Calculated properties

Crystal & Symmetry & System & observed & Theory & Result \\
\hline
chalcopyrite CdSiP$_2$ & - & temperature: 600, carriers: holes, doping: 19 & CdSiP2 (chalcopyrite, I-42d): band gap = 2.2 eV (0 K) & r2SCAN's bands with HSE06's correction to the gap (with spin-orbit coupling) & calculated band-gap energy (incl. SOC) 1.97 eV \\
monoclinic C6 Ta5 Zr1 & C2/m, No. 12 & (10-1) face & - & r2SCAN & WF 3.42 eV \\
monoclinic Ag2 In2 S3 Te1 & C2, No. 5 & - & - & derived from AMSET without the carriers' screening of phonons (r2SCAN's bands fitted to HSE06's, with spin-orbit coupling), and from the phonons' Boltzmann equation (r2SCAN+rVV10) & maximum n-type thermoelectric figure of merit at 600 K (κ$_L$ scaled from 300 K) 0.65 \\
Cu2Sb-type MnAlGe & - & - & saturation moment per atom = 0.567 μB (Cu2Sb type, spontaneous moment) & r2SCAN & net magnetic moment μ 0.80 Bohr magnetons per atom \\
Tl3TaSe4 & I-43m & - & - & strained cells' stresses (r2SCAN+rVV10) & longitudinal elastic stiffness given to AMSET 36 GPa \\
SrNb7O9 & P4/mmm & - & - & r2SCAN & ρ(300 K) for 8 nm × 8 nm wire (r2SCAN, SOC-corrected where applicable) 52.1 micro-ohm cm; τ$_{Drude}$ (300 K, r2SCAN, SOC-corrected where applicable) 13.1 fs; electrical resistivity due to phonon scattering at 77 K in the Ziman approximation, using r2SCAN with any correction for spin-orbit interaction 4.20 micro-ohm cm; plasma energy ħω_p (r2SCAN) 2.99 eV; phonon-limited TCR at 300 K (r2SCAN, including any SOC correction) 0.407 % per K; resistivity along the most resistive direction divided by that along the least resistive (r²SCAN, any spin-orbit correction included) 3.58 \\
Cu2Se3 & Pmma & (211) surface & - & r2SCAN & WF 5.38 eV \\
trigonal La2 S2 Se1 & P-3m1, No. 164 & - & - & HSE06+D3 & calculated minimum direct band gap 3.05 eV; calculated band-gap energy (incl. SOC) 2.93 eV; crystallographic density D$_x$ 5.24 g/cm^3; formation energy with respect to competing phases 57 meV/atom \\